HSE06 gives AgBi$_3$Se$_6$ [P$\bar{1}$, triclinic] a calculated energy gap of 0.0 eV.